DFT results

Calculations on rhombohedral Tl4CdSb4Te (R3m) (at the lattice parameters of CdTl4Sb4Se) with r²SCAN yield a mean nearest-neighbor separation of 2.839 Å and a ⟨d⟩ from the Te site to its 4 NNs of 2.872 Å.
Calculations on rutile-type osmium dioxide (under +1.8% shear between [110] and [001]) with r²SCAN yield a mean nearest-neighbor separation of 1.946 Å, a d_min(Os–first shell) of 1.946 Å and a longest Os bond length in the first coordination shell of 2.011 Å.